First-principles data

compound & symmetry & case & method & remark & result \\
\hline
the gas-phase ligand exchange NbBr5 + SiH2I2 → NbBr4I + SiH2BrI & - & - & PW6B95-D3(BJ)//ωB97X-D3(BJ) & not checked against measurements & activation enthalpy at 298 K (from separated reactants, singlet path) 47.1 kJ/mol \\
intermediate complex in the gas-phase protolytic reaction between PtF$_{6}$ and CH$_{3}$CH$_{2}$OH forming Pt(CH$_{3}$CH$_{2}$O)F$_{5}$ and HF & - & triplet, whose only reacting bonds are the old Pt-F and the new H-F & r2SCAN-D4//ωB97X-D3(BJ) & not checked against measurements; strong spin-orbit coupling is left out & enthalpy at 298 K relative to the separated reactants -12.9 kJ/mol \\
(Ca, W) co-doped monoclinic Hf$_{0.5}$Zr$_{0.5}$O$_{2}$ (P21/c) with 3.12% Ca and 3.12% W on the cation sites & - & fully relaxed Hf$_{15}$Zr$_{15}$CaWO$_{64}$ supercell, one special quasi-random structure & DFT-LDA & not checked against measurements & theoretical band gap (counting any defect levels) 2.36 eV \\
Co(CH$_{2}$CHCH$_{2}$)(CO)$_{3}$ on CoSi$_{2}$(111) with Si termination and an Co precoverage of 6.1 per nm² & - & in-plane cell area 1.49 nm² & RPBE//rev-vdW-DF2 & the same calculation in rev-vdW-DF2 missed its lab check on clean surfaces; a bond is so stretched that an adsorbate may be little more than its pieces & adsorption energy (negative if bound) -1.05 eV \\
Ru & P63/mmc & cleavage through a sheet of Zn on Ru sites in the (0001) plane, 3.95 Zn per nm² or 1 per 4 primitive cells of the plane, neutral cell, cut between atomic planes 2.13 Å apart & r²SCAN & r2SCAN probably overstates the clean faces' magnetism & rigid separation energy (at a rigid opening of 0.25 Å) 0.423 J/m²; rigid separation energy (at a rigid opening of 0.45 Å) 1.038 J/m²; rigid separation energy (at a rigid opening of 0.55 Å) 1.379 J/m²; rigid separation energy (at a rigid opening of 0.65 Å) 1.718 J/m²; rigid separation energy (at a rigid opening of 0.9 Å) 2.512 J/m²; rigid separation energy (at a rigid opening of 1.4 Å) 3.702 J/m² \\
β-Si3N4(0001) with 6.0 NH2 and 6.0 NH per nm² & - & band of the symmetric N-H stretch of weakly hydrogen-bonded NH2 bonded to Hf and Si (2 modes per cell) at the reacting site after the step N-H* + N-Hf(NH2)3* → (N)2Hf(NH2)2* + NH3 (earlier: HfCl4 binds at N-H and loses Cl as HCl, then NH3 replaces the grafted group's Cl with NH2, releasing HCl (three times)), 1.5 nm² cell & r2SCAN+rVV10 & such values missed their lab check in r2SCAN+rVV10; the product may have lower forms & harmonic wavenumber (intensity-weighted mean) 3427 cm-1; harmonic wavenumber with D in place of H 2481 cm-1 \\
bare alpha-Al$_{2}$O$_{3}$(0001) & - & reaction AlCl3* + NMe3(g) → AlCl3(NMe3)* at a top Al atom (originally bonded to 3 O), surface area of 1.37 nm² per cell & HSE06-D3(BJ)//r2SCAN+rVV10 & not checked against measurements; a state may be metastable & reaction energy of the ligand's uptake 1.30 eV \\
the reaction AlCl3I* → AlCl3* + I* on Al/Cu-terminated θ-CuAl2(101) & - & - & r2SCAN+rVV10//rev-vdW-DF2 & the same calculation in rev-vdW-DF2 missed its lab check; the top lies below the separated reactants or products & activation barrier from the adsorbed reactant -0.01 eV \\
Si0.5Ge0.5(100)-(2×1), with one H on each dimer atom & - & reaction Si-H* + AlCl3 → Si-AlCl2* + HCl (ligand exchange on a hydrogen-ended surface), 1.22 nm² cell & ωB97M-V//r2SCAN+rVV10 & not checked against measurements; one random arrangement of the alloy & adsorption energy before reaction (negative if bound) -0.83 eV; reaction energy (from the separated reactants to the separated products) 0.96 eV; reaction energy (from the separated reactants to the adsorbed products, before desorption) 0.58 eV; desorption energy of the gaseous product 0.38 eV \\
ZrO$_{2}$ + 6.25 at.% La + 3.12 at.% Mo (cation basis), orthorhombic Pbca, antipolar & - & fully relaxed Zr$_{29}$La$_{2}$MoO$_{64}$ supercell, one special quasi-random structure & HSE06 on r2SCAN+rVV10 geometries & not checked against measurements & energy relative to the polar Pca21 phase -3.9 meV per formula unit \\
monoclinic HfO$_{2}$(001) sandwiched between Ti$_{3}$AlC(001) electrodes & - & added F atom (bonded to 1 Al at 1.90 Å and 4 Ti at 2.13 to 2.17 Å; 4.1 Å into the electrode from the electrode's outer plane) at interstitial F (4.1 Å into the electrode from the electrode's outer plane) in a stack & r²SCAN & one small model of the interface; the stack's own moments are left out & Bader charge of F (ground state) -0.99 e \\
hcp Ti & - & Ti-vacancy-assisted migration of Ti-site Nb, path: the lowest for long-range travel within one plane & r²SCAN & a rival form or path lies close; the same calculation in PBEsol missed its lab check & lowest principal value of the saddle's elastic dipole less the ground state's orientation average (positive if it expands the crystal) -7.6 eV; middle principal value of the saddle's elastic dipole less the ground state's orientation average (positive if it expands the crystal) -1.3 eV; highest principal value of the saddle's elastic dipole less the ground state's orientation average (positive if it expands the crystal) 7.1 eV \\
wurtzite GaN & P63mc & Be on Ga's site next to Sn on Ga's site, charge 0 & r²SCAN & such values missed their lab check & initial-state N 1s binding-energy shift from the perfect crystal (one atom 1.1 Å from the defect's centre) 0.00 eV; initial-state N 1s binding-energy shift from the perfect crystal (one atom 2.0 Å from the defect's centre) -0.32 eV; initial-state N 1s binding-energy shift from the perfect crystal (mean over 2 atoms 2.6 Å from the defect's centre) 0.39 eV; initial-state N 1s binding-energy shift from the perfect crystal (mean over 2 atoms 2.9 Å from the defect's centre) -0.53 eV; initial-state N 1s binding-energy shift from the perfect crystal (one atom 3.5 Å from the defect's centre) 0.45 eV; initial-state N 1s binding-energy shift from the perfect crystal (one atom 4.6 Å from the defect's centre) -0.19 eV \\
monolayer of PtS$_{2}$ atop a polar Ga$_{2}$Te$_{3}$ monolayer isostructural with α-In$_{2}$Se$_{3}$ & - & change from polarization away from PtS$_{2}$ to polarization toward it, 2×2 on √3×√3R30°, polar layer strained & rev-vdW-DF2 & not checked against measurements; rough, as the gap is nearly or fully closed & change in the electrostatic potential step (vacuum above minus below) 1.316 V; change in the mean electrostatic potential at PtS2's atoms relative to the polar layer's 0.594 V \\
diamond cubic Si & Fd$\bar{3}$m, cubic & $\mathrm{N_{i}}$-$\mathrm{S_{Si}}$ pair, charge 0, Cs symmetry, atom: the defect's N, with 3 Si as neighbours & r²SCAN & a nearby empty level may soften the modes too much; may depend on the cell's size and k-points & on-site force constant (stiffest axis, with all other atoms held) 46.6 eV/Å²; on-site force constant (middle axis, with all other atoms held) 16.9 eV/Å²; on-site force constant (softest axis, with all other atoms held) 3.26 eV/Å² \\
zinc-blende InP & F$\bar{4}$3m, cubic & $\mathrm{Si_{In}}$-$\mathrm{N_{P}}$ pair, charge +1, C3v symmetry, local vibrational mode: the 2nd highest of 6, 2-fold degenerate & r²SCAN & - & share of the mode's kinetic energy (on the defect's Si) 0.45; share of the mode's kinetic energy (on the defect's N) 0.40; share of the mode's kinetic energy (on a P 2.37 Å from the defect's Si, the highest in share of 3 such) 0.04; share of the mode's kinetic energy (on a P 2.37 Å from the defect's Si, the 2nd highest in share of 3 such) 0.04; share of the mode's kinetic energy (on a P 2.37 Å from the defect's Si, the 3rd highest in share of 3 such) 0.03 \\
bulk InSb (F-43m) in which 6.25% of the antimony sites are occupied by tellurium (impurity density 9.0×10²⁰ cm⁻³) & - & periodic impurity array (q = 0), undoped r2SCAN+rVV10 latt. params., w/o SOC & r²SCAN & the same calculation in HSE06 missed its lab check & theoretical change in the band gap on doping (between the host-like band edges) -0.004 eV \\
additional H atom in a-Ta$_{75}$Si$_{25}$ & - & for 50% equilibrium filling of the most stable site under ideal H$_{2}$ gas, averaged over the simulated samples & RPBE on rescaled r2SCAN geometries & the same calculation in r2SCAN missed its lab check on diffusion barriers; a learned potential made the glass & log10 of the gas pressure in bar (25 °C) -2.1; log10 of the gas pressure in bar (100 °C) -0.3; log10 of the gas pressure in bar (400 °C) 3.0 \\
interstitial O near the interface of HfO2/SiO2 on Si(110) & - & 3.5 Å into the amorphous HfO2 from interface 3, the second interface of SiO2 with HfO2, bonded to 1 Hf + 1 Si at charge 0, bonded to 2 Hf + 1 Si at charge -2 & r²SCAN & one site in one model; one charge is only metastable; the defect moves or rebonds away from this site; its depth differs with its charge; the same calculation in HSE06 missed its lab check & transition level above valence band of Si (0/-2) -0.37 eV \\
gas-phase ligand exchange Ti(CH3)2Cp2 + Si2H6 → TiH(CH3)Cp2 + CH3SiH2SiH3 & - & - & ωB97M-V//ωB97X-D3(BJ) & not checked against measurements & reaction enthalpy at 298 K -31.1 kJ/mol; Gibbs energy of reaction at 100 °C and 1 bar -43.5 kJ/mol; Gibbs energy of reaction at 200 °C and 1 bar -46.5 kJ/mol; Gibbs energy of reaction at 300 °C and 1 bar -49.3 kJ/mol; Gibbs energy of reaction at 400 °C and 1 bar -52.2 kJ/mol \\
RP-phase Sr$_{4}$Ti$_{3}$O$_{10}$ co-doped with 1 La and 1 Na at the Sr site per 2 f.u. & - & lowest-energy ordering found, stress-free, P1 symmetry, axes from the undistorted Ruddlesden-Popper structure (a ≤ b), single-domain clamped crystal at 0 K & DFT-LDA & the same calculation in r2SCAN+rVV10 missed its lab check; the Ruddlesden-Popper cell can't hold tilts that may lower it; the cell is polar, so this may be a frozen ferroelectric's response & permittivity between fields of ±1 MV/cm (along a) 102; polarization induced by 1 MV/cm (along a, in the stiffer sense) 8.87 μC/cm²; energy density stored at 1 MV/cm (along a, in the stiffer sense) 4.26 J/cm³; polarization induced by 1 MV/cm (along a, in the softer sense) 9.00 μC/cm²; energy density stored at 1 MV/cm (along a, in the softer sense) 4.34 J/cm³ \\
gas-phase protolysis Ti(N(CH3)2)2Cl2 + HCOOH → Ti(N(CH3)2)(HCOO)Cl2 + HN(CH3)2 & - & - & r2SCAN-D4//ωB97X-D3(BJ) & the same calculation in ωB97M-V missed its lab check on transition metals' reaction enthalpies & reaction enthalpy at 298 K -41.3 kJ/mol \\
transfer of one hydrogen atom from H$_{2}$O* to the surface, leaving OH*, on Ir(111) initially covered with 1.9 Cp rings/nm² & - & in-plane cell area 1.61 nm² & RPBE//rev-vdW-DF2 & the layer rearranges into a lower form than its reference; the layer has a lower arrangement that the search missed; counts from the reactant's rearranged layer; the top may be too high, as its layer is in a higher form than the reactant's & activation barrier from the adsorbed reactant 0.73 eV \\
bare Mo(110) surface & - & N atom (in C8H20N2Si; bonded to 2 C and Si) of reacted SiH2(NEt2)2 (split into C8H21N2Si (on Mo) and H (on Mo)), adsorption density 0.65 nm⁻² & PBEsol ΔSCF on r2SCAN+rVV10 geometries & not checked against measurements; other products may be lower & core-level N 1s binding-energy shift (relative to N bonded to 2 C and Si in gaseous SiH2(NEt2)2, after adding the adsorbate-free surface's work function) -0.66 eV \\
Si–Br bond-breaking reaction of Si(SiH$_{3}$)$_{3}$–Br, a cluster model for Si following halogen-based etching, with OH⁻(aq) & - & without additional explicit water molecules, etchant 1 mol L⁻¹, direct path (no adduct) & r2SCAN-D4/SMD//B3LYP-D4 & this method missed its lab check; rough, as its top isn't a saddle; with so few waters the barrier may be far off & Gibbs energy barrier at 25 °C (largest rise from the reactants or any minimum reached first) 17.3 kJ/mol; log10 of the Eyring rate per bond in s⁻¹ (25 °C, 1 mol/L of etchant) 9.8 \\
zinc-blende GaAs & F$\bar{4}$3m, cubic & $\mathrm{V_{As}}$-$\mathrm{C_{As}}$ pair, total spin moment of 0 μB in the +2 charge state and 1 μB in the +1 charge state & r2SCAN + one-dimensional multiphonon theory with HSE06 coupling & one charge is never the lowest (negative U); such values missed their lab check badly, and real capture can be far faster & direct multiphonon capture cross-section at 300 K (hole capture at charge +1) 3.5e-17 cm² \\
clean GaP(110) slab & - & reaction PH2C(CH3)3(g) → PHC(CH3)3* + H* (dissociative adsorption; PHC(CH3)3 goes to the Ga atom and H to the P atom) at two bonded surface atoms (bare Ga and bare P), in-plane supercell area of 1.25 nm² & HSE06-D3(BJ)//r2SCAN+rVV10 & not checked against measurements & adsorption energy before reaction (negative if bound) -1.48 eV; reaction energy (from the separated reactants to the product) -1.11 eV \\
rutile TiO2 with 1 Bi for Ti and 1 interstitial H in 16 formula units & - & lowest arrangement found, stress-free, space group P1, the ideal rutile cell's axes a ≤ b & r2SCAN+rVV10 & not checked against measurements; the rutile cell can't hold a distortion that may lower it; functionals disagree on how polar it is; undoped rutile TiO2 comes out much too soft; includes local shifts around the defects & mean polar displacement of Ti along a 0.021 Å; mean polar displacement of Ti along b 0.017 Å; mean polar displacement of Ti along c 0.019 Å \\
antipolar Pbca ZrO$_{2}$ (001) slab in vacuum (6 cation layers) & - & indexing cell 10.1 Å × 5.3 Å × 5.1 Å, O-to-NH substitution density of 2 per 53 Å² per side & r2SCAN on r2SCAN+rVV10 geometries & not checked against measurements; sensitive to the arrangement of H & magnitude of the difference between its faces' vacuum levels 0.00 eV \\
bare Al(111) & - & O atom (bonded to C, and to Al of the surface; one of 2 alike) of intact adsorbed CO2, coverage 0.91 per nm² & RPBE ΔSCF on r2SCAN+rVV10 geometries & its lab check passed, but had no case like this; at best metastable, as a reacted form is lower & core-level O 1s binding energy (from the Fermi level, calibrated to one measured line) 531.08 eV \\
diamond-cubic Ge & Fd$\bar{3}$m, cubic & $\mathrm{Cr_{Ge}}$ defect, measured lattice parameter, q = 0, total spin 1, roughly tetrahedral (Td) & HSE & may be spin-contaminated & net spin on all the Cr atoms 3.57 electrons; net spin on all the Ge atoms -1.57 electrons \\
polar orthorhombic HfO$_{2}$ & Pca2$_{1}$, orthorhombic & $\mathrm{O_{i}}$-$\mathrm{Si_{Hf}}$ pair, charge -1, spin 1/2, about C1 symmetry, nucleus: O with 1 Si at 1.77 Å and 2 Hf at 2.15 to 2.34 Å, 2.48 Å from the atom with the most spin & HSE & this charge is never the stable one; the electron may be partly the host's own & net p spin on the atom (in its PAW sphere) 0.028 electrons \\